MACE-MPA-0 (machine-learned potential) predicts that monoclinic TaGaAs (C2, #5) has a bulk modulus of 200 GPa.
GFN1-xTB (tight binding) predicts that trigonal In2GaAl3P6 (P31m, #157) has a bulk modulus of 70 GPa.
r²SCAN predicts that orthorhombic BaSrHfTiO6 (Pmm2, #25) has a bulk modulus of 155 GPa.
RPBE gives Ag (Fm-3m) a bulk modulus of 72 GPa. In experiments on it, the bulk modulus is 101 GPa (fcc, 298 K).
MACE-MPA-0 (machine-learned potential) gives tetragonal BaSrBiSb5 (P4/mmm, #123) a bulk modulus of 44 GPa.
MACE-MPA-0 (machine-learned potential) predicts that rhombohedral Na4BiSb3Se8 (R-3m, #166) has a bulk modulus of 35 GPa.
GGA-PBEsol predicts that cubic MnFeRh2 (Fm-3m, #225) has a bulk modulus of 200 GPa.
GGA-PBE predicts that cubic ZnS has a bulk modulus of 70 GPa. Measurements on ZnS (F-43m) find a bulk modulus of 77 GPa (zincblende, low-temperature limit).